Computed values

According to r²SCAN, ScFe$_{2}$H$_{4}$ in I4$_{1}$/a has a ρ of 4.87 g/cm³, an E$_{hull}$ (compound itself excluded from the hull) of 102 meV atom⁻¹, an energy of cohesion of 3.48 eV/atom and a DOS at the Fermi level of 0.23 per eV per atom.
According to r2SCAN+rVV10, CoRhTe$_{2}$I$_{2}$ in Cm has a formation energy from the elements of -0.28 eV/atom.
According to r2SCAN+rVV10, GdCu$_{2}$BSe$_{4}$ in P3$_{1}$21 (remark: the magnetic order is undecided) has a max. atomic moment of 7.00 Bohr magnetons, a saturation magnetization of 0.00 T and an energy of the lowest non-ferromagnetic order relative to the ferromagnetic state of -2 meV per magnetic atom.
According to GGA-PBE, Cu$_{3}$VSe$_{4}$ in I-42m has a formation energy from the elements of -0.33 eV/atom.
According to r²SCAN, HfOSe in P4/nmm has a volume per atom of 14.8 Å^3/atom.
According to r²SCAN, CaPa$_{2}$As$_{4}$ in Cc (no spin) has a volume per atom of 23.0 Å^3/atom.
At the r²SCAN level, NbPS in Immm shows a bulk modulus of 150 GPa.
According to r2SCAN+rVV10, Fe$_{2}$SbSe$_{4}$Cl in C2/c has a ρ of 4.90 g/cm³ and an energy of cohesion of 3.53 eV/atom.
At the r²SCAN level, SrAgSi in P-6m2 shows a G of 24 GPa and a Young's modulus of 63 GPa.
At the r2SCAN+rVV10 level, CdSeO4 in Cmcm shows a G of 25 GPa and a Young's modulus of 65 GPa.
At the r²SCAN level, Ca$_{4}$Rh$_{3}$Ir$_{3}$Al$_{2}$ in P-6m2 shows a volume per atom of 17.7 Å^3/atom.
At the r²SCAN level, BaFe$_{2}$O$_{4}$ in Fmmm shows a formation energy from the elements of -2.03 eV/atom.
At the r²SCAN level, RbCuCl3 in Pbcn shows a computed band-gap energy of 1.00 eV.
According to r2SCAN+rVV10, Mg$_{3}$TeO$_{6}$ in R-3 has a formation energy from the elements of -2.39 eV/atom.
At the r2SCAN+U+rVV10 level, α-NaVO$_{2}$ shows a formation energy from the elements of -2.35 eV/atom.
At the r2SCAN+rVV10 level, NbOI$_{3}$ in C2 shows a net spin moment of 0.00 Bohr magnetons per atom.